ordered Ta$_{0.75}$Nb$_{0.25}$C [C2/m] was studied in DFT-PBEsol, where its mean atomic volume equals 11 Å3/atom. A sheet of MoS$_{2}$ (+4.5% biaxial strain in its plane) was studied in DFT (LDA), where its ionization potential equals 5.9 eV. Within DFT-PBE, NbW$_{3}$ [Cmmm] is found to have a near-Fermi-level density of states (DOS, window half-width ≈ 0.2 eV) of 0.407 states/eV per atom and a ⟨v$_{F}$⟩ of 7.491 10⁵ m/s. ordered InP$_{0.5}$As$_{0.25}$Sb$_{0.25}$ [Pmm2] was studied in DFT-PBE, where its mean atomic volume equals 30 Å3/atom. Sc$_{5}$AlN$_{6}$ [P$\bar{6}$m2] was studied in DFT-PBEsol, where its static relative permittivity equals 26. Pb2SiSe4 [P21/c] was studied in DFT (r2SCAN), where its computed E$_{g}$ equals 1.8 eV. Within PBE+D3(BJ), AuAlBr$_{4}$ [Cmmm] is found to have a lowest Γ-point phonon frequency excluding acoustic modes (imaginary reported as negative) of -36.21 1/cm. ordered HgS$_{0.25}$Se$_{0.75}$ [Pm] was studied in DFT-PBEsol, where its mean atomic volume equals 28 Å3/atom. When La2O3 (C-form, Ia-3) is measured, the optical gap is 5.6 eV (film, onset of strong absorption, UV absorption edge). A-type La$_{2}$O$_{3}$ was studied in hybrid DFT (HSE06), where its computed lowest direct bandgap equals 5.377 eV. Within DFT-PBE, HfSi$_{5}$N$_{8}$ [Pm] is found to have a directional harmonic mean hole mass ⟨1/m$_{h}$*⟩⁻¹ of 1.203 mₑ. alpha-Ti was studied in PBE+SOC, where its near-Fermi-level density of states (DOS, window half-width ≈ 0.2 eV) equals 1.100 states/eV per atom and its ⟨v$_{F}$⟩ equals 2.676 10⁵ m/s. ordered In$_{0.5}$Ga$_{0.5}$S$_{0.125}$Se$_{0.875}$ [P3m1] was studied in DFT (r2SCAN) (remark: doubtful: it includes the strain energy of another functional's geometry), where its E$_{form}$ equals -0.7 eV per atom.